At the PBEsol+D3(BJ)+U level, chalcopyrite CuAlS₂ shows a calculated smallest direct gap of 2.376 eV. Measurements on it find a band gap of 3.5 eV (chalcopyrite). According to HSE06 hybrid DFT, Cs₆Te₂SeS (space group P3) (on the lattice of Fr6Te2SeS) has a calculated smallest direct gap of 2.767 eV. At the HSE06 hybrid DFT level, MgCa₂F₆ (space group P3̄1m) shows a calculated smallest direct gap of 9.049 eV. At the HSE06 hybrid DFT level, GaSiS (space group R-3m) (on the lattice of GaGeS) shows a calculated smallest direct gap of 1.434 eV. At the B3PW91 level, Ga2AlP2As (space group I-4m2) (at 1 GPa) shows a calculated smallest direct gap of 2.666 eV. According to HSEsol+SOC, InGaBi₂S₂ (space group Cm) (+2.25% shear strain between [001] and [010]) has a calculated smallest direct gap of 0.426 eV. At the B3PW91 level, Cd3Zn3S4Te2 (space group P3m1) shows a calculated smallest direct gap of 1.679 eV. At the DD-RSH-CAM level, InGaAlP₃ (space group P3m1) (+1.5% biaxial strain in the (0001) plane) shows a calculated smallest direct gap of 1.831 eV. At the DFT-LDA level, AlB3N4 (space group Pm) (-1.5% uniaxial strain along [001], other dimensions held) shows a calculated smallest direct gap of 3.534 eV. According to HSE06 hybrid DFT, wurtzite MgTe (space group P63mc) (+4.5% shear strain between [11-20] and [1-100]) has a calculated smallest direct gap of 3.190 eV. As measured, unstrained MgTe (β, wurtzite, P63mc) has a band gap of 3.49 eV (direct). According to r2SCAN meta-GGA, CaO₂ (space group Cmcm) (+3% biaxial strain in the (001) plane, other dimensions held) has a calculated smallest direct gap of 3.228 eV. At the HSE06 hybrid DFT level, BaSrCu₂As₂ (space group P3̄m1) (remark: doubtful) shows a calculated smallest direct gap of 0.878 eV.